Relaxed structures from a DFT study of these cases:
- the sublimation Sr2(C9H19N4)4(s) → Sr2(C9H19N4)4(g) (C9H19N4 has SMILES CC(=CC(C)=NN(C)C)[N-]N(C)C); molecular crystal
- the sublimation 1/2 Sr2(C9H19N4)4(s) → SrC18H38N8(g) (C9H19N4 has SMILES CC(=CC(C)=NN(C)C)[N-]N(C)C); molecular crystal
- solid Sr2(C9H19N4)4 (C9H19N4 has SMILES CC(=CC(C)=NN(C)C)[N-]N(C)C); molecular crystal
- gaseous Sr2(C9H19N4)4 (C9H19N4 has SMILES CC(=CC(C)=NN(C)C)[N-]N(C)C)
- gaseous SrC18H38N8, the monomer of Sr2(C9H19N4)4 (C9H19N4 has SMILES CC(=CC(C)=NN(C)C)[N-]N(C)C)

They can include metastable forms, forms that only their symmetry keeps from distorting, and reference structures, such as a clean host or a free molecule. Many lattices were held, and may come from another functional.

The crystal (Sr2(C9H19N4)4), relaxed in rev-vdW-DF2 with the lattice free:
{"group": "P2_1/c", "cell": {"a": 9.341, "b": 14.077, "c": 19.14, "beta": 113.69}, "sites": [["C", "4e", 0.0072, 0.1498, 0.5208], ["C", "4e", 0.059, 0.0922, 0.5936], ["C", "4e", 0.0945, 0.1683, 0.4086], ["C", "4e", 0.1131, 0.1497, 0.4845], ["C", "4e", 0.1193, 0.6147, 0.2533], ["C", "4e", 0.123, 0.7159, 0.7654], ["C", "4e", 0.1426, 0.1577, 0.1303], ["C", "4e", 0.1785, 0.022, 0.94], ["C", "4e", 0.2038, 0.0584, 0.1295], ["C", "4e", 0.2238, 0.1309, 0.3875], ["C", "4e", 0.2563, 0.0106, 0.2009], ["C", "4e", 0.318, 0.5908, 0.9949], ["C", "4e", 0.3247, 0.7416, 0.4706], ["C", "4e", 0.3254, 0.1439, 0.0233], ["C", "4e", 0.3358, 0.145, 0.7906], ["C", "4e", 0.3725, 0.5613, 0.7313], ["C", "4e", 0.4657, 0.5586, 0.8167], ["C", "4e", 0.4995, 0.7195, 0.1989], ["H", "4e", 0.0087, 0.1207, 0.6322], ["H", "4e", 0.0208, 0.0175, 0.581], ["H", "4e", 0.0523, 0.1793, 0.075], ["H", "4e", 0.0547, 0.5533, 0.2198], ["H", "4e", 0.063, 0.6494, 0.7391], ["H", "4e", 0.081, 0.5283, 0.4258], ["H", "4e", 0.0948, 0.163, 0.1742], ["H", "4e", 0.1255, 0.7202, 0.8233], ["H", "4e", 0.1266, 0.6075, 0.3119], ["H", "4e", 0.1587, 0.0671, 0.8897], ["H", "4e", 0.1874, 0.092, 0.6219], ["H", "4e", 0.1952, 0.0596, 0.3614], ["H", "4e", 0.2268, 0.1191, 0.5199], ["H", "4e", 0.2296, 0.0484, 0.244], ["H", "4e", 0.2307, 0.1894, 0.7629], ["H", "4e", 0.2364, 0.2114, 0.145], ["H", "4e", 0.2396, 0.5301, 0.9882], ["H", "4e", 0.2401, 0.613, 0.2552], ["H", "4e", 0.2409, 0.1776, 0.3455], ["H", "4e", 0.2456, 0.7125, 0.7702], ["H", "4e", 0.2514, 0.6798, 0.443], ["H", "4e", 0.2889, 0.518, 0.4537], ["H", "4e", 0.3093, 0.072, 0.7686], ["H", "4e", 0.314, 0.1847, 0.9723], ["H", "4e", 0.333, 0.1241, 0.4387], ["H", "4e", 0.3345, 0.1945, 0.0684], ["H", "4e", 0.3667, 0.1435, 0.8532], ["H", "4e", 0.389, 0.5766, 0.9619], ["H", "4e", 0.3965, 0.5248, 0.8447], ["H", "4e", 0.3968, 0.5971, 0.0562], ["H", "4e", 0.3989, 0.7426, 0.9395], ["H", "4e", 0.3992, 0.1734, 0.2713], ["H", "4e", 0.4002, 0.6932, 0.2106], ["H", "4e", 0.4026, 0.722, 0.5302], ["H", "4e", 0.4276, 0.0154, 0.6693], ["H", "4e", 0.4327, 0.0996, 0.0423], ["H", "4e", 0.4677, 0.7138, 0.1366], ["H", "4e", 0.4966, 0.1302, 0.6602], ["N", "4e", 0.0282, 0.7136, 0.1433], ["N", "4e", 0.0381, 0.7032, 0.2202], ["N", "4e", 0.1284, 0.6969, 0.0059], ["N", "4e", 0.1869, 0.0823, 0.0041], ["N", "4e", 0.209, 0.0184, 0.0672], ["N", "4e", 0.2257, 0.6768, 0.9653], ["N", "4e", 0.3987, 0.6261, 0.6875], ["N", "4e", 0.4637, 0.1833, 0.7734], ["Sr", "4e", 0.1285, 0.6553, 0.5824]]}

A free molecule (36 C, 76 H, 16 N and 2 Sr atoms), relaxed in rev-vdW-DF2:
130
pbc="F F F"
H -1.454 5.762 -1.676
H 1.454 -5.762 1.676
H 0.221 4.034 -4.177
H -0.078 5.579 -3.293
H -1.114 5.089 -4.645
H -4.346 6.05 -0.291
H -2.663 6.62 -0.171
H -3.395 5.606 1.122
H -0.221 -4.034 4.177
H 0.078 -5.579 3.293
H 1.114 -5.089 4.645
H 4.346 -6.05 0.291
H 2.663 -6.62 0.171
H 3.395 -5.606 -1.122
H -2.617 3.649 -5.322
H -2.115 2.246 -6.301
H -3.414 2.069 -5.069
H -0.289 0.613 -3.629
H -0.914 0.448 -5.285
H -2.029 0.222 -3.907
H -5.83 3.694 -1.146
H -5.632 1.982 -0.654
H -6.593 3.113 0.362
H -3.502 3.05 2.262
H -4.096 1.564 1.441
H -5.241 2.659 2.278
H 2.617 -3.649 5.322
H 2.115 -2.246 6.301
H 3.414 -2.069 5.069
H 0.289 -0.613 3.629
H 0.914 -0.448 5.285
H 2.029 -0.222 3.907
H 5.83 -3.694 1.146
H 5.632 -1.982 0.654
H 6.593 -3.113 -0.362
H 3.502 -3.05 -2.262
H 4.096 -1.564 -1.441
H 5.241 -2.659 -2.278
H -5.959 0.613 -3.903
H -4.234 0.119 -3.935
H -4.758 1.523 -2.942
H -5.879 -2.343 -1.757
H -4.807 -2.146 -3.18
H -6.536 -1.646 -3.261
H 5.959 -0.613 3.903
H 4.234 -0.119 3.935
H 4.758 -1.523 2.942
H 5.879 2.343 1.757
H 4.807 2.146 3.18
H 6.536 1.646 3.261
H -6.513 -0.18 -0.089
H -5.855 -0.566 1.547
H -6.211 -1.862 0.396
H 6.513 0.18 0.089
H 5.855 0.566 -1.547
H 6.211 1.862 -0.396
H -1.865 -3.271 1.912
H -1.836 -1.762 2.828
H -0.399 -2.283 1.899
H 1.865 3.271 -1.912
H 1.836 1.762 -2.828
H 0.399 2.283 -1.899
H 1.091 3.577 1.588
H 0.771 3.875 -0.156
H -0.581 3.917 0.987
H -1.439 1.984 1.979
H 0.179 1.631 2.674
H -0.683 0.389 1.697
H -1.091 -3.577 -1.588
H -0.771 -3.875 0.156
H 0.581 -3.917 -0.987
H 1.439 -1.984 -1.979
H -0.179 -1.631 -2.674
H 0.683 -0.389 -1.697
H -3.757 -1.144 1.912
H 3.757 1.144 -1.912
C -1.867 4.752 -1.686
C 1.867 -4.752 1.686
C -1.44 3.984 -2.793
C -2.853 4.534 -0.692
C 1.44 -3.984 2.793
C 2.853 -4.534 0.692
N -1.404 2.242 -4.328
N -4.528 3.446 0.478
N 1.404 -2.242 4.328
N 4.528 -3.446 -0.478
N -5.323 -0.342 -2.155
N 5.323 0.342 2.155
N -1.777 2.704 -3.009
N -3.361 3.339 -0.388
N 1.777 -2.704 3.009
N 3.361 -3.339 0.388
N -4.168 -0.363 -1.305
N 4.168 0.363 1.305
N -1.369 -1.251 -0.412
N 1.369 1.251 0.412
C -0.546 4.712 -3.778
C -3.332 5.775 0.037
C 0.546 -4.712 3.778
C 3.332 -5.775 -0.037
C -2.448 2.564 -5.301
C -1.156 0.814 -4.276
C -5.703 3.026 -0.281
C -4.327 2.631 1.664
C 2.448 -2.564 5.301
C 1.156 -0.814 4.276
C 5.703 -3.026 0.281
C 4.327 -2.631 -1.664
C -5.048 0.521 -3.292
C -5.649 -1.694 -2.612
C 5.048 -0.521 3.292
C 5.649 1.694 2.612
C -5.834 -0.829 0.48
C 5.834 0.829 -0.48
C -1.495 -2.233 1.893
C 1.495 2.233 -1.893
C 0.374 3.422 0.758
C -0.484 1.465 1.801
C -0.374 -3.422 -0.758
C 0.484 -1.465 -1.801
C -3.389 -1.012 0.892
C 3.389 1.012 -0.892
C -4.419 -0.719 -0.047
C 4.419 0.719 0.047
C -2.06 -1.476 0.708
C 2.06 1.476 -0.708
N 0.123 1.978 0.567
N -0.123 -1.978 -0.567
Sr -2.148 1.161 -1.016
Sr 2.148 -1.161 1.016

A free molecule (18 C, 38 H, 8 N and 1 Sr atoms), relaxed in rev-vdW-DF2:
65
pbc="F F F"
H 1.561 3.553 0.659
H 2.13 2.958 -2.763
H 2.611 3.814 -1.246
H 1.319 4.454 -2.275
H -0.728 4.411 2.503
H 0.899 3.755 2.75
H -0.548 2.901 3.413
H -0.705 3.933 -3.186
H -1.012 3.004 -4.678
H -2.036 2.733 -3.217
H 0.313 -0.127 -3.385
H -0.486 0.665 -4.767
H -1.438 0.299 -3.287
H -2.81 3.833 1.732
H -3.727 2.65 0.746
H -4.072 2.837 2.506
H -2.136 -0.245 2.428
H -3.303 0.203 1.127
H -3.705 0.488 2.855
H -3.141 -3.014 -2.109
H -1.545 -2.231 -2.367
H -2.781 -1.472 -1.294
H -0.969 -5.018 0.011
H -0.503 -4.378 -1.596
H -2.153 -5.054 -1.323
H 3.49 -2.804 -1.197
H 3.989 -3.069 0.504
H 5.076 -2.187 -0.602
H 4.513 0.035 -1.324
H 2.891 -0.47 -1.91
H 3.057 0.841 -0.682
H -2.605 -3.266 1.861
H -1.527 -3.112 3.302
H -1.363 -4.483 2.193
H 3.471 -2.635 2.696
H 2.51 -1.547 3.712
H 3.66 -0.885 2.487
H 0.478 -2.233 3.207
C 0.748 2.918 0.302
C 0.766 2.71 -1.106
C -0.258 2.679 1.286
N -0.054 1.927 -3.152
N -2.283 1.823 2.091
N -1.853 -3.162 -0.464
N 3.424 -1.083 0.073
N -0.04 1.839 -1.721
N -1.244 1.8 1.105
N -0.802 -2.384 0.124
N 2.048 -1.279 0.421
C 1.77 3.524 -1.892
C -0.147 3.476 2.566
C -1.007 2.953 -3.579
C -0.442 0.625 -3.669
C -3.277 2.839 1.745
C -2.888 0.499 2.12
C -2.348 -2.431 -1.619
C -1.338 -4.472 -0.867
C 4.023 -2.356 -0.331
C 3.468 -0.123 -1.02
C -1.584 -3.404 2.245
C 2.927 -1.675 2.704
C 0.533 -2.088 2.126
C -0.596 -2.6 1.427
C 1.82 -1.667 1.675
Sr -0.041 -0.026 -0.077

A free molecule (18 C, 38 H, 8 N and 1 Sr atoms), relaxed in rev-vdW-DF2:
65
pbc="F F F"
H 1.611 -2.376 -2.737
H -1.029 -2.7 -4.285
H -1.826 -3.134 -2.764
H -0.129 -3.658 -3.097
H 4.036 0.116 -2.13
H 3.5 -0.207 -3.788
H 3.659 -1.568 -2.665
H -2.135 -0.729 -4.562
H -3.818 -0.356 -4.101
H -2.514 0.86 -3.827
H -3.24 -0.643 -0.52
H -4.432 -0.244 -1.784
H -3.127 0.93 -1.398
H 2.979 3.416 -3.246
H 2.514 1.864 -3.993
H 1.241 2.946 -3.345
H 1.066 3.218 -0.855
H 2.794 3.711 -0.868
H 2.275 2.351 0.163
H -2.659 3.754 1.31
H -2.764 1.986 1.005
H -1.492 2.985 0.205
H -1.192 2.376 4.34
H -2.601 1.672 3.486
H -2.449 3.458 3.683
H -1.946 -2.597 3.298
H -0.393 -2.914 4.135
H -1.264 -4.265 3.361
H -0.479 -3.24 -0.044
H -1.354 -4.424 0.965
H -2.001 -2.756 0.792
H 1.064 2.683 4.287
H 1.091 3.497 2.715
H 2.49 2.489 3.255
H 1.862 -2.447 4.146
H 3.156 -1.806 3.119
H 2.105 -3.156 2.54
H 2.558 0.313 3.015
C 1.078 -1.468 -2.449
C -0.337 -1.582 -2.556
C 1.932 -0.334 -2.295
N -2.546 -0.814 -2.495
N 2.422 1.918 -1.886
N -1.15 2.644 2.248
N -0.266 -2.985 2.03
N -1.177 -0.647 -2.104
N 1.506 0.821 -1.787
N -0.419 1.437 1.997
N 0.063 -1.598 1.891
C -0.86 -2.845 -3.204
C 3.368 -0.511 -2.736
C -2.763 -0.223 -3.817
C -3.374 -0.153 -1.499
C 2.276 2.572 -3.188
C 2.117 2.847 -0.807
C -2.065 2.845 1.136
C -1.89 2.527 3.506
C -1.011 -3.198 3.272
C -1.07 -3.365 0.877
C 1.395 2.58 3.24
C 2.136 -2.213 3.103
C 1.549 0.167 2.624
C 0.778 1.364 2.586
C 1.18 -1.206 2.503
Sr -0.03 0.015 -0.002
